Calculated properties

| compound | symmetry | theory | result |
|---|---|---|---|
| ordered Cs0.2Li0.8Cl | Cmc2_1 | r²SCAN+rVV10 | ρ_calc 2.43 g/cm3; atomization energy per atom 3.49 eV/atom |
| ScCrC2 | P63/mmc | DFT-PBE | ρ_calc 4.86 g/cm3; atomization energy per atom 6.35 eV/atom; density of states at the Fermi level 0.46 per eV per atom |